Q: What does transition-state theory with Eckart tunneling on r²SCAN-D4//ωB97X-D3(BJ) give for the gas-phase oxidative addition CuI + N2H4 → Cu(NH2)2I (remark: the same calculation in ωB97M-V missed its lab check on rates; spin-contaminated; part of the path wasn't followed, so the barrier may be higher; may be far slower at low pressure; the pair may be trapped as a complex)?
A: The log₁₀[k$_{∞}$(100 °C)/(cm³ molec⁻¹ s⁻¹)] is -9.4, the log₁₀[k$_{∞}$(200 °C)/(cm³ molec⁻¹ s⁻¹)] is -9.3, the log₁₀[k$_{∞}$(300 °C)/(cm³ molec⁻¹ s⁻¹)] is -9.3 and the log₁₀[k$_{∞}$(400 °C)/(cm³ molec⁻¹ s⁻¹)] is -9.4.

Q: What does transition-state theory with Eckart tunneling on CCSD(T)//ωB97X-D3(BJ) give for the gas-phase protolysis MoCl4 + PH3 → Mo(PH2)Cl3 + HCl (remark: the same calculation in ωB97M-V missed its lab check on rates; its basis overbinds saddles with such heavy atoms, so the barrier is probably too low)?
A: The log₁₀[k$_{∞}$(100 °C)/(cm³ molec⁻¹ s⁻¹)] is -26.1, the log₁₀[k$_{∞}$(200 °C)/(cm³ molec⁻¹ s⁻¹)] is -23.3, the log₁₀[k$_{∞}$(300 °C)/(cm³ molec⁻¹ s⁻¹)] is -21.5 and the log₁₀[k$_{∞}$(400 °C)/(cm³ molec⁻¹ s⁻¹)] is -20.1.

Task: estimate the transition-state theory with Eckart tunneling on PW6B95-D3(BJ)//ωB97X-D3(BJ) result for ScBr$_{3}$ + Si$_{2}$Cl$_{6}$ → Sc(SiCl$_{3}$)Br$_{2}$ + SiBrCl$_{3}$ (silylation, gas phase) (remark: not checked against measurements).
Answer: log₁₀[k$_{∞}$(100 °C)/(cm³ molec⁻¹ s⁻¹)] -23.5, log₁₀[k$_{∞}$(200 °C)/(cm³ molec⁻¹ s⁻¹)] -21.9, log₁₀[k$_{∞}$(300 °C)/(cm³ molec⁻¹ s⁻¹)] -20.8 and log₁₀[k$_{∞}$(400 °C)/(cm³ molec⁻¹ s⁻¹)] -20.0

Task: estimate the transition-state theory with Eckart tunneling on PW6B95-D3(BJ)//ωB97X-D3(BJ) result for the gas-phase oxidative addition IrCl3 + H2O → IrH(OH)Cl3 (remark: the same calculation in ωB97M-V missed its lab check on rates; may be far slower at low pressure; the pair may be trapped as a complex; strong spin-orbit coupling is left out).
Answer: log₁₀[k$_{∞}$(100 °C)/(cm³ molec⁻¹ s⁻¹)] -21.7, log₁₀[k$_{∞}$(200 °C)/(cm³ molec⁻¹ s⁻¹)] -20.0, log₁₀[k$_{∞}$(300 °C)/(cm³ molec⁻¹ s⁻¹)] -18.9 and log₁₀[k$_{∞}$(400 °C)/(cm³ molec⁻¹ s⁻¹)] -18.0

Q: What does transition-state theory with Eckart tunneling on r²SCAN-D4//ωB97X-D3(BJ) give for the protolysis MoO$_{2}$I$_{2}$ + HN(CH$_{3}$)$_{2}$ → MoO$_{2}$(N(CH$_{3}$)$_{2}$)I + HI (gas phase) (remark: the same calculation in ωB97M-V missed its lab check on rates)?
A: The log₁₀[k$_{∞}$(100 °C)/(cm³ molec⁻¹ s⁻¹)] is -16.6, the log₁₀[k$_{∞}$(200 °C)/(cm³ molec⁻¹ s⁻¹)] is -16.2, the log₁₀[k$_{∞}$(300 °C)/(cm³ molec⁻¹ s⁻¹)] is -15.8 and the log₁₀[k$_{∞}$(400 °C)/(cm³ molec⁻¹ s⁻¹)] is -15.6.

Task: estimate the transition-state theory with Eckart tunneling on ωB97M-V//ωB97X-D3(BJ) result for the gas-phase protolysis Mo(CH2CHCH2)Cp(CO)2 + CH3CH(CH3)OH → Mo(CH3CH(CH3)O)Cp(CO)2 + CH3CHCH2 (remark: this method missed its lab check on rates).
Answer: log₁₀[k$_{∞}$(100 °C)/(cm³ molec⁻¹ s⁻¹)] -28.4, log₁₀[k$_{∞}$(200 °C)/(cm³ molec⁻¹ s⁻¹)] -25.8, log₁₀[k$_{∞}$(300 °C)/(cm³ molec⁻¹ s⁻¹)] -24.0 and log₁₀[k$_{∞}$(400 °C)/(cm³ molec⁻¹ s⁻¹)] -22.7

Q: What does transition-state theory with Eckart tunneling on PW6B95-D3(BJ)//ωB97X-D3(BJ) give for the gas-phase abstraction Ni(Me-amd)2 + CH3 → Ni(CH3NC(CH3)NCH2)(Me-amd) + CH4 (Me-amd: N,N'-dimethylacetamidinate) (remark: not checked against measurements)?
A: The log₁₀[k$_{∞}$(100 °C)/(cm³ molec⁻¹ s⁻¹)] is -14.8, the log₁₀[k$_{∞}$(200 °C)/(cm³ molec⁻¹ s⁻¹)] is -14.4, the log₁₀[k$_{∞}$(300 °C)/(cm³ molec⁻¹ s⁻¹)] is -14.1 and the log₁₀[k$_{∞}$(400 °C)/(cm³ molec⁻¹ s⁻¹)] is -13.9.

Q: What does transition-state theory with Eckart tunneling on PW6B95-D3(BJ)//ωB97X-D3(BJ) give for BHBr$_{2}$ + SiH$_{4}$ → BH$_{2}$Br + SiH$_{3}$Br (gas-phase ligand exchange) (remark: not checked against measurements)?
A: The log₁₀[k$_{∞}$(100 °C)/(cm³ molec⁻¹ s⁻¹)] is -22.1, the log₁₀[k$_{∞}$(200 °C)/(cm³ molec⁻¹ s⁻¹)] is -20.2, the log₁₀[k$_{∞}$(300 °C)/(cm³ molec⁻¹ s⁻¹)] is -19.0 and the log₁₀[k$_{∞}$(400 °C)/(cm³ molec⁻¹ s⁻¹)] is -18.1.